First-principles data

Q: What does ωB97M(2)//PBE0-D3(BJ) give for the gas-phase reaction Co(dmp)3 → Co(dmp)2 + dmp (dmp: 3-dimethylaminopropyl) (remark: not checked against measurements; far from the other functionals; a ground state's spin is unsure)?
A: The bond dissociation enthalpy at 298 K is 197.3 kJ/mol.

Q: What does r2SCAN meta-GGA give for o-HfO₂ (Pca2₁, polar) ((111) film at -1% biaxial strain, single domain, axis 1 the long one and 3 along the polarization as counted from fluorite) (remark: not checked against measurements)?
A: The elastic constant C11 is 423 GPa, the elastic constant C22 is 428 GPa, the elastic constant C33 is 416 GPa, the elastic constant C23 is 141 GPa, the elastic constant C13 is 127 GPa and the elastic constant C12 is 166 GPa.

Q: What does r2SCAN meta-GGA give for a free-standing wire, 1.01 nm across and running along [100], of cubic Mo (Im3̄m, No. 229) (16 atoms per repeat, 300 K, current along the wire) (remark: not checked against measurements)?
A: The ballistic conductance is 14.2 G₀, the ballistic conductance per cross-sectional area is 1.39 ×10¹⁵ S/m², the ratio to the bulk's ballistic conductance per area is 1.13 and the ratio to the bulk's conductivity (at the same constant relaxation time) is 0.712.

Task: estimate the rev-vdW-DF2 result for the dissociation of adsorbed AlClI₂ into adsorbed AlClI and I on the Al/Co-terminated CoAl(110) surface.
Answer: Al-I distance in the transition state (breaking bond) 3.55 Å, magnitude of the transition state's imaginary frequency (rigid slab) 17 cm-1, net Bader charge on the adsorbate in the transition state 0.03 e and zero-point correction to the forward barrier -0.01 eV

Q: What does rev-vdW-DF2//r²SCAN+rVV10 give for the reaction Ru(EtCp)(dmpd) → C14H19Ru* + H* (by C-H scission; Ru(EtCp)(dmpd) = (2,4-dimethylpentadienyl)(ethylcyclopentadienyl)ruthenium) on clean Cu(111) (0.88 nm² cell) (remark: r2SCAN+rVV10 missed its lab check on barriers; crowded by its periodic images)?
A: The activation barrier (from the adsorbed state) is 1.23 eV and the transition-state energy (relative to the separated reactants) is 0.33 eV.

Q: What does LC-ωPBE-D3(BJ)/SMD//B3LYP-D4 give for the aqueous cleavage of the Si-O bond of Si(OH)F2-OSiH3 (a cluster model of SiO2) by NH3 (3 further explicit waters, etchant at 1 mol/L, associative path) (remark: this method missed its lab check)?
A: The Gibbs energy of the third intermediate relative to the separated reactants (adduct, 25 °C) is 42.8 kJ/mol, the Gibbs energy of the fourth transition state relative to the separated reactants (Si-O breaks, 25 °C) is 46.7 kJ/mol and the Gibbs energy of the product complex relative to the separated reactants (25 °C) is 16.2 kJ/mol.

Q: What does DLPNO-CCSD(T)/CBS//B3LYP-D4 plus ωB97M-V/SMD solvation give for H₂O₂ + SnH₃(SiH₃) → H₂O + SnH₃(OSiH₃) (in water) (undissociated molecules at 1 mol/L in pure water, no explicit solvent) (remark: checked against only a few measurements)?
A: The Gibbs energy of reaction at 25 °C is -433.1 kJ/mol.

Q: What does RPBE give for an Ga3≡N• dangling bond near the Si3N4/polar GaN interfaces (0.8 Å into the GaN from interface 2, the N face, (000-1), of GaN against Si3N4, total charge 0, reaction: N• + H2 → N-H + H) (remark: one path at one site in one model; the released atom ends up bonded, not free; the start is hardly a minimum; the reactants have a lower arrangement; not checked against measurements)?
A: The energy of the initial state relative to the neutral dangling bond alone and H2 in the gas is 0.78 eV.

Task: estimate the HSE06 hybrid DFT result for interstitial Au in Si2ON2 (Cmc21) (remark: this charge state isn't settled).
Answer: distance from the Au atom to its nearest neighbour, Si (charge -3) 2.55 Å

Task: estimate the B2GP-PLYP-D3(BJ)//ωB97X-D3(BJ) result for the gas-phase dissociative electron attachment e⁻ + RhCp(CO)(CNMe) → Rh(CO)(CNMe)⁻ + Cp (CNMe: methyl isocyanide) (remark: not checked against measurements).
Answer: thermochemical threshold energy at 0 K 1.95 eV

Q: What does r2SCAN meta-GGA give for Ga₀.₇₅Sc₀.₂₅N (wurtzite), Al content 50% of cation sites (stress-free, one quasi-random Al24Sc12Ga12N48 cell, uniform polarization reversal through the layered hexagonal structure) (remark: the same calculation in r2SCAN+rVV10 missed its lab check; real films switch at far lower fields)?
A: The intrinsic coercive field from the path's steepest slope (forward) is 22.2 MV/cm and the intrinsic coercive field from the path's steepest slope (backward) is 21.6 MV/cm.

Q: What does ωB97M-V//ωB97X-D3(BJ) give for Te–CF₃ bond cleavage in gas-phase Te(CF₃) (remark: not checked against measurements)?
A: The bond dissociation energy at 0 K is 2.21 eV.